Simulation summary

Calculations on Bi₂Lu₃SbO₆ (#12) with optPBE-vdW yield a ΔH_f of -2.56 eV atom⁻¹.
Calculations on TbSBr (#129) with PBEsol yield a net spin moment of 1.99 μ_B/atom.
With PBEsol, we obtain for In₂Cu₂Co (#156) (same cell size and shape as CoAu₂In₂) a density of states within about 0.2 eV of the Fermi energy of 0.906 states/eV per atom, an electron spin polarization in an energy window around E_F of -49.22 % and a largest local magnetic moment (spin contribution) of 1.061 Bohr magnetons.
Calculations on Cd2P2O7 (C2/m) with HSE06 yield a ΔH_f of -2.02 eV atom⁻¹.
Calculations on BiRuNb (#216) with PET-OMat-S+D3(BJ) (machine-learned potential) yield a lowest optical phonon frequency at Γ (imaginary shown as negative) of 162.9 cm^-1.
Calculations on BaSiTeO₆ (#188) with r²SCAN (remark: without LO-TO splitting) yield an ω_max(Γ) of 815 cm^-1.
In experiments on AlAgO2 (β, cristobalite type), the band gap is 2.95 eV. Calculations on 2H-AlAgO₂ with HSE06 yield a calculated bandgap of 2.87 eV.
With PET-OMat-S (machine-learned potential), we obtain for PdRhLa₂ (#123) an elastic tensor component C44 of 5.84 GPa, a polycrystalline Poisson's ratio ν (Hill average) of 0.423, a longitudinal wave velocity of the polycrystalline aggregate of 3.266 km s⁻¹, a transverse wave speed c_T in a polycrystalline solid of 1.192 km s⁻¹ and a θ_D^el of 139.7 K.
With r2SCAN+rVV10, we obtain for CoRh₃Ca₂ (#166) a density of states within about 0.2 eV of the Fermi energy of 0.817 states/eV per atom, an electron spin polarization in an energy window around E_F of -31.13 % and a largest local magnetic moment (spin contribution) of 1.816 Bohr magnetons.
Calculations on TiZrHfTe₆ (#149) with rVV10 yield a ΔH_f of -0.74 eV atom⁻¹.
With SevenNet-0 (machine-learned potential), we obtain for ScNi4Cd (F-43m) a ΔH_f of -0.37 eV atom⁻¹.
Calculations on AuCo₄Sc (#216) with r²SCAN yield a lowest optical phonon frequency at Γ (imaginary shown as negative) of 104.2 cm^-1.
With WC, we obtain for CuPt-ordered InGaAs2 (R3m) (remark: doubtful: it includes the strain energy of another functional's geometry) a structural energy difference relative to the P3m1 form of -9.84 meV per atom.
Experiment gives unstrained TiPbO3 (tetragonal, P4mm) a highest zone-centre phonon of 794 cm⁻¹ (single crystal, A1(LO3) mode, Raman). With PBEsol, we obtain for TiPbO₃ (#11) (+3% equibiaxial strain in (100), other strain components zero) (remark: without LO-TO splitting) an ω_max(Γ) of 785 cm^-1.
With r²SCAN, we obtain for Li2Mg2TlGaO6 (C2) (+0.75% biaxial strain in the (001) plane) a lowest optical phonon frequency at Γ (imaginary shown as negative) of 124.3 cm^-1, an orientationally averaged electronic relative permittivity ε_r,∞ of 4.028 and a n_avg (long-wavelength limit, mean over directions) of 2.007.
With r²SCAN, we obtain for BiCdP (#24) a volume of 27.7 A^3/atom.